Simulation summary

compound	space group	system	theory	formation energy per atom [eV atom⁻¹]	measured
KZnP	P6<sub>3</sub>/mmc, hexagonal	-	r²SCAN	-0.59	-
CaLa<sub>3</sub>Si<sub>8</sub>	P-4m2, tetragonal	-	r²SCAN	-0.63	-
Ti<sub>4</sub>TaN<sub>4</sub>	I4/m, tetragonal	-	r²SCAN	-1.70	-
Hf2ZrC2	C2/m	-	r²SCAN	-0.92	-
TaV5C4	C2/m	-	r²SCAN	-0.53	-
epsilon-W<sub>2</sub>C	-	-	r²SCAN	0.01	W2C (P-3m1): formation enthalpy = -26.4 kJ/mol (298 K)
Fe<sub>4</sub>Si	I4/m, tetragonal	spin polarisation off	r²SCAN	0.36	-
LiNi4O5	I4/m	-	r²SCAN+U	-1.32	-
CaRuO4	P-1	-	r²SCAN	-1.81	-
Sc<sub>2</sub>Zn<sub>3</sub>	Cmcm, orthorhombic	-	r²SCAN	-0.37	-
alpha-TiNBr	-	-	optB86b-vdW	-1.50	-
Au<sub>2</sub>Sb<sub>3</sub>	R-3m, rhombohedral	-	r²SCAN+D4	-0.02	-
Bi<sub>2</sub>Te<sub>3</sub>	Pnma, orthorhombic	-	r²SCAN+rVV10	-0.22	Bi2Te3 (R-3m): formation enthalpy = -78.24 kJ/mol, or -0.1622 eV/atom (298 K)
Y<sub>2</sub>Ir<sub>3</sub>Si	R-3m, rhombohedral	-	r²SCAN	-1.01	-
LiCaAlN2	P21/c	-	r²SCAN	-1.23	-
Fe<sub>7</sub>Pt<sub>6</sub>	R-3m, rhombohedral	-	r²SCAN	-0.19	-